Simulation summary

Compound; Symmetry; System; Theory; Remark; Result
ordered Al3Te2.5Se1.5; Pm; -; SG4; -; electronic density of states near the Fermi level (within about 0.4 eV) 0.199 states/eV per atom
SnTi2HfS8; C2/m; substitutional Sb impurity at the S site (SbS) (next to 1 Hf and 2 Ti), 1 of 32 replaced; r2SCAN+rVV10; -; electronic density of states near the Fermi level (within about 0.4 eV) 0.316 states/eV per atom
Co11Ir3; P-6m2; -; DFT-LDA; -; "electronic density of states near the Fermi level (within about 0.4 eV) 1.313 states/eV per atom; spin polarization P close to the Fermi level -12.82 %; largest on-site spin moment 1.570 μ_B"
ordered Ba0.5Sr0.5; P6_3/mmc; substitutional K impurity at the Ba site (KBa), 1 of 18 replaced; HSEsol; -; electronic density of states near the Fermi level (within about 0.4 eV) 1.189 states/eV per atom
AlTi8C4; I4/m; neutral vacancy on the C sublattice (VC), supercell size: 26 atoms; HSE; -; electronic density of states near the Fermi level (within about 0.4 eV) 0.461 states/eV per atom
GaRh7; Fm-3m; substitutional In impurity at the Ga site (InGa), 1 of 4 replaced; GGA-PBEsol; -; electronic density of states near the Fermi level (within about 0.4 eV) 1.044 states/eV per atom
AlPt4La2Ge3; P-4m2; neutral vacancy on the Pt sublattice (VPt) (site 1 of 3), supercell size: 30 atoms; HSE; -; electronic density of states near the Fermi level (within about 0.4 eV) 0.408 states/eV per atom
Hf4C3S; R-3m; -; GGA-PBEsol; -; electronic density of states near the Fermi level (within about 0.4 eV) 0.308 states/eV per atom
Zr5Ge3N; P6_3/mcm; neutral Zr antisite on the Ge site (ZrGe), supercell size: 36 atoms; r2SCAN+SOC; -; electronic density of states near the Fermi level (within about 0.4 eV) 0.469 states/eV per atom
NbMnRh6; P4/mmm; Hf substituting for Nb, 1 in 4; r²SCAN; -; "electronic density of states near the Fermi level (within about 0.4 eV) 0.908 states/eV per atom; spin polarization P close to the Fermi level 13.73 %; net magnetic moment of the simulation cell (spin only) 14.8 μ_B; largest on-site spin moment 3.948 μ_B"
VSi2; P3_212; -; HSE; -; electronic density of states near the Fermi level (within about 0.4 eV) 0.319 states/eV per atom
AgPdS4; P2/c; neutral vacancy on the Pd sublattice (VPd), supercell size: 24 atoms; HISS; doubtful: the cell's symmetry or starting geometry may have kept it from a lower structure; electronic density of states near the Fermi level (within about 0.4 eV) 0.349 states/eV per atom